Computed values

DFT (r2SCAN) run on amorphous oxide of In and Ga in the atomic ratio 1:2, H atom (neighbours Ga at 1.55 Å (which has 3 O); nearest O at 2.43 and 2.52 Å) at an O vacancy holding one H (charge -1; as H on metal; the missing O was bonded to 2 In and 1 Ga; nearest metals In at 1.9 Å, In at 1.9 Å, Ga at 1.9 Å, In at 3.3 Å and Ga at 3.5 Å) (remark: such values missed their lab check, which had only other elements; a learned potential made the glass; metals trap two of the electrons, and in HSE06 such forms are almost never as stable as charge +1) finished: quadrupole coupling C_Q of ²H = 0.077 MHz, field-gradient asymmetry η = 0.04
r2SCAN on r2SCAN+rVV10 geometries run on hydrogen-free silicon oxycarbide glass with 9 atomic percent carbon (simulated as Si42C10O64), reaction Si-C + H2S → Si-SH + H-C of one molecule with one Si-C bond, one typical bond, r(Si–C) = 1.89 Å, CN(attacked Si) = 2 O + 2 C, CN(leaving C) = 4 Si, θ at C = 82°, 112°, 120° relative to the bond (remark: barely checked against measurements; the glass is a bond-switching model; probably about 0.2 eV too low, to judge by coupled cluster on molecules) finished: transition-state energy (relative to the free gas and the empty glass) = 3.61 eV, activation barrier (from the molecule's lowest state beside the bond) = 3.79 eV
DFT-PBEsol run on Al(111) with no preadsorbed species, band of the symmetric Al-O stretch of O bonded to three Al (mixed with the motion of the slab's own bonds; one mode per cell) at the reacting site after the step MoO2Cl2 → MoOCl2* + O*, slab model with a cell area of 1.1 nm² (remark: not checked against measurements; the product may have lower forms) finished: infrared intensity (per cell, field normal to the surface) = 2.0 km/mol
rev-vdW-DF2 run on reaction Si2H6* → 2 SiH3* on Si-terminated MnP-type RhSi(011) (axes b < a < c) precovered with 8.8 Cl per nm², periodic surface cell of 1.58 square nanometres (remark: not checked against measurements; an adsorbed state may be short-lived) finished: reaction energy (each species adsorbed separately) = -1.59 eV
RPBE ΔSCF on r2SCAN+rVV10 geometries run on bare (0001)-oriented ruthenium surface, surface Ru atom (bonded to 9 Ru, and to 2 C of the adsorbate; 0.1 Å above the adsorbate-free surface's top heavy atom) beside reacted Ru(EtCp)2 (rearranged), surface coverage 0.99 nm⁻² (remark: its lab check passed, but had no case like this; other products may be lower) finished: core-level Ru 3d5/2 binding energy (from the Fermi level, calibrated to one measured line) = 279.72 eV, core-level Ru 3d5/2 binding-energy shift (relative to the substrate's own line) = -0.27 eV
rev-vdW-DF2 run on surface-hydroxylated α-Al2O3(0001) with bridge-bonded OH at an areal density of 15.3 nm⁻², band of the bend of CH bonded to two C and Ru (mixed with the C-C stretch of CH bonded to two C and Ru; the 2nd highest in wavenumber of 5 such; 2 modes per cell) at the reacting site after the step O-H* + RuCp2 → O-Ru(C5H5)* + CpH, slab model with a cell area of 1.4 nm² (remark: such values missed their lab check in r2SCAN+rVV10; the product may have lower forms) finished: harmonic wavenumber (intensity-weighted mean) = 1023 cm-1
LAK on r2SCAN geometries run on amorphous oxide of Ga and Zn in the atomic ratio 1:1, Ga atom (bonded to 4 O; 3.38 Å from the defect) at an O vacancy holding one H (charge +1; as H on metal; the missing O was bonded to 2 Ga and 1 Zn; nearest metals Ga at 1.5 Å, Ga at 2.1 Å, Zn at 2.3 Å, Ga at 3.3 Å and Ga at 3.4 Å) (remark: such values missed their lab check; a learned potential made the glass; the sign means little, as η is near 1) finished: quadrupole coupling C_Q of ⁷¹Ga = 12.1 MHz
DFT (r2SCAN) run on Si (space group Fd-3m), cleavage through a sheet of As on Si sites in the (111) plane, 7.8 As per nm² or 1 per primitive cell of the plane, neutral cell, cut between atomic planes 2.36 Å apart, with As on the relaxed surface after cleaving (remark: may be a surface state) finished: depth of the highest filled level below the vacuum level (of the face with As) = 5.20 eV
LC-ωPBE-D3(BJ)/SMD//B3LYP-D4 run on wet-chemical oxidation of the Si-Ge bond in SiGe (Si(GeH3)3-GeH3 cluster) by F⁻-containing aqueous H2O2, 3 extra explicit H2O, preassociated etchant at 1 mol/L, multistep oxidation (remark: this method missed its lab check) finished: Gibbs energy of the reactant complex relative to the separated reactants (25 °C) = 21.1 kJ/mol, Gibbs energy of the first transition state relative to the separated reactants (Si-O forms and 2 H transfers, 25 °C) = 95.1 kJ/mol, Gibbs energy of the intermediate relative to the separated reactants (adduct, 25 °C) = 92.0 kJ/mol, Gibbs energy of the second transition state relative to the separated reactants (Ge-O forms, Si-Ge breaks, O-O breaks and H transfer, 25 °C) = 147.9 kJ/mol, Gibbs energy of the product complex relative to the separated reactants (25 °C) = -381.9 kJ/mol
r2SCAN+rVV10 run on a-Si2N2O slab carrying 1.7 NH2, 3.4 OH and 3.4 NH per nm² of surface, etch step (*NH)2(*O)Si(OH) + H2O(g) + H2O(g) → (*NH)2Si(OH)2 + *OH + H2O(g) (H2O breaking the Si-O back bond, with a second H2O as the proton's relay), attack on the 1.66 Å bond of the Si with pre-reaction bonds to O (1.62, 1.66 Å) and N (1.70, 1.73 Å), in a cell of 1.18 nm² (remark: one patch of a glass that a learned potential made; one site of one small amorphous model; the surface is metastable, as it has a lower form) finished: highest occupied level of the slab (before the step, relative to vacuum) = -5.58 eV, lowest unoccupied level of the slab (before the step, relative to vacuum) = -1.15 eV, change in the cell's outward dipole (at the transition state, from the surface before the step) = 0.25 e Å, Hirshfeld charge of the reacting Si atom (at the transition state) = 0.50 e
ωB97M-V//ωB97X-D3(BJ) run on reactant adduct in the vapor-phase protolysis step W(OH)Cl5 + H2O → W(OH)2Cl4 + HCl, 2S+1 = 1 (remark: not checked against measurements) finished: enthalpy at 298 K relative to the separated reactants = -53.7 kJ/mol
DFT (r2SCAN) run on Al3Hf (space group I4/mmm), free-standing 1.17 nm thick (112) film, D022 structure, 5 atomic layers (remark: this method missed its lab check on elements' work functions) finished: work function = 4.05 eV
transition-state theory on PBE0-D3(BJ) on r2SCAN+rVV10 geometries run on SnO2 in non-crystalline form, one N2 molecule (remark: not checked against measurements; a learned potential made the glass; for the intact gas, which may also react with the glass; uncertain by an order of magnitude or more; a real film may be far more permeable; in some cells a lower path may be missing, or what the saddle joins is unconfirmed, or the top is approximate, as no saddle converged) finished: log10 of the permeability in mol/(m s Pa) (dilute gas, 25 °C, median over 5 cells) = -98.9, log10 of the permeability in mol/(m s Pa) (dilute gas, 200 °C, median over 5 cells) = -68.2, log10 of the permeability in mol/(m s Pa) (dilute gas, 400 °C, median over 5 cells) = -52.6
r2SCAN on r2SCAN+rVV10 geometries run on hydroxylated monoclinic ZrO2(-111) surface (4.5 bridging OH/nm²), Cl atom (bonded to Si, and to Zr of the surface; one of 2 alike) of intact adsorbed SiCl4, surface coverage 0.75 nm⁻² (remark: partly dissociated, with a bond stretched by over 18%; a bond of the surface opens) finished: Bader charge of Cl (ground state) = -0.73 e, Bader charge of Cl (with the core hole, counting its charge) = -0.02 e, adsorbate's gain of Bader electrons with the core hole (which overstates the charge transfer) = 0.21, range of the initial-state Cl 2p3/2 shifts over the like atoms (highest less lowest) = 0.15 eV
RPBE-D3//r2SCAN+rVV10 run on InMe3 adsorbed on GaAs(100)-(2×2), ending in As dimers with one H each, non-dissociative adsorption, θ = 0.78 nm⁻² (remark: not checked against measurements; at best metastable, as a reacted form is lower in r2SCAN+rVV10) finished: adsorption energy (negative if bound) = -0.75 eV
PBEsol ΔSCF on HSE06 geometries run on a-Al2O3 on a-InGa3Zn2O8, O atom (bonded to 3 Al at 1.78 to 1.83 Å; 4.1 Å from the defect's centre; 2.2 Å into the amorphous Al2O3 from the interface) at Sn on Ga's site with added H (charge 0; 1.1 Å into the amorphous InGa3Zn2O8 from the interface) in a stack (remark: atoms' shifts narrowly missed their lab check; one small model of the interface) finished: core-level O 1s binding-energy shift (relative to the same atom without the defect) = -0.07 eV, initial-state part of the O 1s shift (relative to the same atom without the defect) = -0.12 eV, final-state (screening) part of the O 1s shift (relative to the same atom without the defect) = 0.05 eV
HSE06 (partly with r2SCAN force constants) + T-matrix and Boltzmann transport run on ZnO (zinc monoxide), interstitial B (B_i), direction-averaged, q = +3, n_def = 1e20 cm⁻³, carrier-phonon scattering not included (remark: the same calculation in r2SCAN missed its lab check on dopants that give free carriers; the defect's scattering is probably a little low; rough, as an atom is too loosely held to be harmonic) finished: lattice thermal conductivity at 300 K (free paths limited by boundaries to 20 nm) = 7.15 W/(m K), lattice thermal conductivity at 300 K (free paths limited by boundaries to 100 nm) = 10.6 W/(m K), lattice thermal conductivity at 300 K (free paths limited by boundaries to 1000 nm) = 13.6 W/(m K)
RPBE at r2SCAN's lattice run on cubic Y2O3 (space group Ia-3), Al on Y's site, charge 0, C2 symmetry, local vibrational mode: the only one found about its light atoms, mostly of atoms other than the defect's Al (remark: its lab check passed, but had no case like this; may lie within the host's longitudinal optical band) finished: harmonic wavenumber = 621 cm-1
hybrid DFT (HSE06) run on zircon-type hafnium(IV) silicate, Ir at the Si position (IrSi) finished: distance from the Ir atom to its nearest neighbour, O (charge +2) = 1.74 Å, displacement of the Ir atom from the lattice site (charge +2) = 0.30 Å, distance from the Ir atom to its nearest neighbour, O (charge +1) = 1.80 Å, displacement of the Ir atom from the lattice site (charge +1) = 0.00 Å, distance from the Ir atom to its nearest neighbour, O (charge 0) = 1.85 Å, displacement of the Ir atom from the lattice site (charge 0) = 0.01 Å
HSE06 on r2SCAN geometries run on amorphous oxide of Ga and Zn in the atomic ratio 2:1, O atom (bonded to 2 Ga and 1 Zn; 3.46 Å from the defect) at interstitial H (charge -1; as a hydroxyl; nearest metals Ga at 2.2 Å, Ga at 2.2 Å, Zn at 2.4 Å, Ga at 2.9 Å and Ga at 3.1 Å) (remark: such values missed their lab check; a learned potential made the glass; metals trap two of the electrons) finished: quadrupole coupling C_Q of ¹⁷O = 4.87 MHz
PBEsol on HSE06 geometries run on Ge (germanium), interstitial Fe (Fe_i), at the measured lattice, charge +1, spin 3/2, about C3v symmetry, nucleus: Fe with 10 Ge at 2.52 to 2.92 Å, part of the defect and with the most spin (remark: transition-metal guests' couplings missed their lab check; the orbital term is left out, and may be large) finished: isotropic ⁵⁷Fe hyperfine coupling a = -11.3 MHz, axial ⁵⁷Fe hyperfine coupling b (A∥ = a + 2b) = 1.50 MHz
ωB97X-D3(BJ) run on gas-phase abstraction Ti(CH3CH(CH3)O)4 + H → Ti(CH3CH(CH2)O)(CH3CH(CH3)O)3 + H2 finished: activation entropy at 298 K and 1 bar (from separated reactants, doublet path) = -95.9 J/(mol K), zero-point contribution to the activation enthalpy (from separated reactants, doublet path) = -6.2 kJ/mol
r2SCAN+rVV10 with HSE06 band edges run on Ge4Se3S (space group P-1), Mg at the Ge position (MgGe), ordered alloy, Wyckoff 2i, site coordination 1 S + 2 Se, d_avg = 2.53 Å finished: only stable charge = 0.00 e
rev-vdW-DF2 run on SiH3N(CH3)2(ads) → SiH2N(CH3)2(ads) + H(ads) on NiSi2(111) (Si termination, Ni precoverage 15.6 nm⁻²), periodic surface cell of 1.15 square nanometres (remark: this method missed its lab check on clean surfaces' barriers) finished: activation barrier from the adsorbed reactant = 0.54 eV, energy of the transition state relative to the gas-phase reactant = -1.83 eV